Calculations on the reaction MoCp(CO)2(NO)* → Mo(CO)2(NO)* + (Cp)* on Mo(321) precovered with 1.8 (Cp) per nm² (slab area 1.67 × 10⁻¹⁴ cm² per cell) with harmonic transition-state theory on RPBE//rev-vdW-DF2 (remark: an adsorbed state may be short-lived; the barrier may be far too high, as the path may not begin at the reactant's lowest pose; may be too fast, as any rise to the separated fragments isn't counted) yield a 200 °C forward rate constant, log10(k/s⁻¹) of -8.4, a 300 °C forward rate constant, log10(k/s⁻¹) of -4.5 and a 400 °C forward rate constant, log10(k/s⁻¹) of -1.8. Calculations on the reaction N2H4* → 2 NH2* on Ru(0001) precovered with 1.3 (EtCp) per nm² (slab area 1.59 × 10⁻¹⁴ cm² per cell) with harmonic transition-state theory on r²SCAN+rVV10//rev-vdW-DF2 (remark: the same calculation in rev-vdW-DF2 missed its lab check on clean surfaces' barriers) yield a 200 °C forward rate constant, log10(k/s⁻¹) of 9.4, a 300 °C forward rate constant, log10(k/s⁻¹) of 10.1, a 400 °C forward rate constant, log10(k/s⁻¹) of 10.6 and a log10 k_b (s⁻¹ per site, unit coverages) at 300 °C of -5.6.